DFT results

BN (space group F-43m), H-vacancy pair (Hᵢ–V_B), charge -1, spin 1/2, about Cs symmetry, nucleus: H with 1 N at 1.04 Å, part of the defect, 2.09 Å from the atom with the most spin by HSE06 hybrid DFT => isotropic ¹H hyperfine coupling a 1.64 MHz, axial ¹H hyperfine coupling b (A∥ = a + 2b) 6.55 MHz, net spin on the atom (in its Voronoi cell) 0.014 electrons
zinc-blende GaAs (space group F-43m), H-Mg pair (Hᵢ–Mg_Ga), charge -1, spin 1/2, about Cs symmetry, nucleus: H with 1 As at 1.71 Å and 1 Mg at 2.08 Å, part of the defect and with the most spin by r2SCAN on HSE06 geometries (remark: this charge is never the stable one; not fully relaxed) => isotropic ¹H hyperfine coupling a 444 MHz, axial ¹H hyperfine coupling b (A∥ = a + 2b) -0.93 MHz, net spin on the atom (in its Voronoi cell) 0.229 electrons
α-Al2O3 (space group R-3c), Ca on Al's site next to interstitial H, charge -1, spin 1/2, about C1 symmetry, nucleus: H with 2 Al at 1.91 to 1.99 Å and 6 O at 1.98 to 2.15 Å, part of the defect and with the most spin by HSE06 hybrid DFT (remark: this charge is never the stable one) => isotropic ¹H hyperfine coupling a 1404 MHz, axial ¹H hyperfine coupling b (A∥ = a + 2b) 7.34 MHz, net spin on the atom (in its Voronoi cell) 0.659 electrons, net s spin on the atom (in its PAW sphere) 0.365 electrons, net p spin on the atom (in its PAW sphere) 0.001 electrons